{"formula": "InAl3As4", "sg": "P-43m", "case": "K on In's site, an ordered alloy, in the growth that favours it most, with chemical potentials relative to the elements of -1.18 eV for K and -0.63 eV for In", "xc": "r²SCAN with HSE06 band edges", "remark": "not converged with the cell's size; not checked against measurements", "formation energy with Fermi level at valence band top (charge +2) [eV]": 3.49}
{"formula": "In-Ga-Zn oxide (amorphous, 1:3:2 metal atomic ratio)", "case": "O atom (neighbours Ga at 1.88 Å (which has 4 O), Zn at 1.99 Å (4 O), Zn at 2.08 Å (5 O), Zn at 2.20 Å (4 O); 2.79 Å from the defect) at an O vacancy (charge 0; the missing O was bonded to 2 In and 2 Zn; nearest metals Zn at 1.4 Å, In at 1.8 Å, Zn at 2.3 Å, In at 3.1 Å and Zn at 3.2 Å), broadening of 1 eV, energy axis shifted so the ZnO peak matches experiment", "xc": "LAK with a full core hole on r²SCAN geometries", "remark": "such values missed their lab check; a learned potential made the glass", "peak energy of the O K-edge absorption (5th of 5 peaks) [eV]": 547.4}
{"formula": "a-SiO2 surface at a coverage of 4.1 OH/nm²", "case": "band of the Si-O stretch of OH bonded to Si (2 modes per cell) at the reacting site before the step O-H* + (O)2Hf(NEtMe)2* → (O)3Hf(NEtMe)* + HNEtMe (earlier: Hf(NEtMe)4 binds at O-H and loses NEtMe as HNEtMe, then the grafted group loses NEtMe as HNEtMe to another O-H), slab model with a cell area of 1.5 nm²", "xc": "rev-vdW-DF2", "remark": "such values missed their lab check in r2SCAN+rVV10; one small patch, and a learned potential made the glass", "harmonic wavenumber (intensity-weighted mean) [cm-1]": 963}
{"formula": "third transition state in the aqueous cleavage of the Si-N bond of SiF3-NHSi(NH2)3 (a cluster model of silicon nitride) by acid hydrolysis with H3O⁺", "case": "3 further explicit waters, etchant at 1 mol/L, associative path; at this point: H transfer", "xc": "ωB97M-V/SMD//B3LYP-D4", "Si-N Wiberg bond order (bond to the leaving group)": 0.59, "intrinsic atomic orbital charge on the central Si [e]": 1.99, "intrinsic atomic orbital charge on the leaving N [e]": -1.08}
{"formula": "Ge", "sg": "Fd-3m", "case": "Au on Ge's site at the 30° Shockley partial, Burgers vector 1/6⟨112⟩, line along ⟨110⟩, glide plane (111), core structure: glide set, with its core atoms paired along the line, one defect per 16.1 Å of line", "xc": "r²SCAN", "remark": "this method missed its lab check in Si", "binding energy to the dislocation (positive if they attract, Fermi level 0.09 eV above the valence band) [eV]": 1.27, "binding energy to the dislocation (positive if they attract, Fermi level 0.23 eV above the valence band) [eV]": 1.32}
{"formula": "Ruddlesden-Popper Sr4Ti3O10 with 2 Ba for Sr in 2 formula units", "case": "lowest arrangement found, stress-free, space group Cm", "xc": "GGA-PBEsol", "remark": "not checked against measurements", "lowest zone-center optical phonon (34-atom cell, no LO-TO splitting) [cm-1]": 49, "highest zone-center optical phonon (34-atom cell, no LO-TO splitting) [cm-1]": 798}
{"formula": "oxidation of the In–Sb bond in the InSb cluster model InCl2(H2O)-SbH2 by Br2 in aqueous solution", "case": "1 M etchant, +3 explicit H2O, multi-step oxidation", "xc": "LC-ωPBE-D3(BJ)/SMD//B3LYP-D4", "remark": "this method missed its lab check; includes the metal's uptake of water; the metal may hold too few waters", "Gibbs energy of the reactant complex relative to the separated reactants (25 °C) [kJ/mol]": 16.3, "Gibbs energy of the intermediate relative to the separated reactants (with the bond whole and no new group other than water on the metal after the oxidant has split, 25 °C) [kJ/mol]": -198.1, "Gibbs energy of the product complex relative to the separated reactants (25 °C) [kJ/mol]": -236.3}
{"formula": "melt-quenched amorphous InGaZnO4 (quench rate 270 K/ps)", "case": "O atom (neighbours Ga at 1.84 Å (which has 4 O), In at 2.12 Å (4 O), In at 2.16 Å (5 O)), undefected host, quenched structure no. 7, broadening width 1 eV, energies corrected to reproduce the experimental peak in ZnO", "xc": "LAK with a full core hole on r²SCAN geometries", "remark": "such values missed their lab check; a learned potential made the glass", "peak energy of the O K-edge absorption (5th of 5 peaks) [eV]": 546.4}
{"formula": "bixbyite indium oxide", "case": "complex formed by a Ti-on-In substitution and an In vacancy, first In site 6-coordinate by O, mean 2.18 Å, second In site 6-coordinate by O, mean 2.19 Å, spin-only moments 2 μB (charge +2) and 1 μB (charge +1)", "xc": "HSE", "remark": "the same atoms are lower as another defect; from an extrapolated curve; such values missed their lab check", "relaxation energy (charge +2, from the geometry of charge +1) [eV]": 0.89, "Huang Rhys factor (charge +2, from the geometry of charge +1)": 28}
{"formula": "amorphous In-Zn oxide (In:Zn = 1:1)", "case": "In atom (bonded to 5 O and 1 H; to 6 O without the defect; 2.13 Å from the defect) at an O vacancy holding one H (charge +1; as H on metal; the missing O was bonded to 2 In and 2 Zn; nearest metals Zn at 1.9 Å, In at 2.1 Å, In at 2.2 Å, Zn at 2.3 Å and Zn at 3.0 Å)", "xc": "r²SCAN", "remark": "such values missed their lab check, which had only other elements; a learned potential made the glass; the sign means little, as η is near 1", "quadrupole coupling C_Q of ¹¹⁵In [MHz]": 145, "field-gradient asymmetry η": 0.90}
{"formula": "a-InZnO (In:Zn = 1:5)", "case": "no defects", "xc": "LAK on r²SCAN geometries", "remark": "such values missed their lab check; a learned potential made the glass", "mean size of the quadrupole coupling C_Q of ⁶⁷Zn (highest of 6 quenched samples) [MHz]": 21.1, "scatter (1σ) of the mean size of the quadrupole coupling C_Q of ⁶⁷Zn (over 6 quenched samples) [MHz]": 0.7}
{"formula": "second transition state in the aqueous cleavage of the Si-O bond of SiH(SiH3)2-OH (a cluster model of silicon) by water (helped by H3PO4)", "case": "3 further explicit waters, etchant at 1 mol/L, associative path; at this point: Si-O breaks and H transfer", "xc": "B3LYP-D4/C-PCM", "Si-O distance (bond to the leaving group) [Å]": 2.298, "magnitude of the imaginary frequency [cm-1]": 91}
{"formula": "gaseous IrS2", "case": "name: iridium disulfide", "xc": "binary-encounter-Bethe (BEB) theory on G0W0 levels//ωB97X-D3(BJ)", "remark": "not checked against measurements; spin-contaminated", "electron-impact ionization rate coefficient (Maxwellian electrons, kT = 2 eV) [m³/s]": 6.8e-16, "electron-impact ionization rate coefficient (Maxwellian electrons, kT = 3 eV) [m³/s]": 4.8e-15, "electron-impact ionization rate coefficient (Maxwellian electrons, kT = 5 eV) [m³/s]": 2.7e-14, "electron-impact ionization rate coefficient (Maxwellian electrons, kT = 10 eV) [m³/s]": 1.2e-13}
{"formula": "In-Ga-Zn oxide (amorphous, 1:4:1 metal atomic ratio)", "case": "Ga atom (bonded to 5 O at 1.82 to 1.99 Å), pristine structure from quench run 5", "xc": "r²SCAN", "remark": "such values missed their lab check; a learned potential made the glass; the sign means little, as η is near 1", "quadrupole coupling C_Q of ⁷¹Ga [MHz]": 16.5, "field-gradient asymmetry η": 0.98}
{"formula": "aqueous reaction Hf(OH)3-OSi(OH)3 + HCl (Hf–O cleavage, Hf silicate cluster model)", "case": "3 extra explicit H2O, [preassociated etchant] = 1 M, via initial coordination of the entering group to the metal", "xc": "PBE0-D3(BJ)/SMD//B3LYP-D4", "remark": "this method missed its lab check; the change with temperature is unreliable; the metal has fewer neighbors than in many solids, so may react far more easily than its film; the metal may hold too few waters; ωB97M-V's barriers on metals are below measured ones; forms with a further bridge, which can be much lower, were left out", "log10 of the Eyring rate per bond in s⁻¹ (80 °C, 1 mol/L of preassociated etchant)": 1.9}
{"formula": "monoclinic ZrO2", "sg": "P21/c", "case": "Ge on Zr's site next to a vacancy of O, charge +1, spin 1/2, on the O site with 3 Zr at a mean 2.09 Å, about C1 symmetry, nucleus: O with 1 Ge at 1.87 Å and 3 Zr at 2.19 to 2.34 Å, 1.87 Å from the atom with the most spin", "xc": "DD-PBE0 on HSE06 geometries", "remark": "this charge is never the stable one", "isotropic ¹⁷O hyperfine coupling a [MHz]": -12.0, "axial ¹⁷O hyperfine coupling b (A∥ = a + 2b) [MHz]": -4.27, "quadrupole coupling eQVzz/h of ¹⁷O [MHz]": -4.05, "net spin on the atom (in its Voronoi cell) [electrons]": 0.024}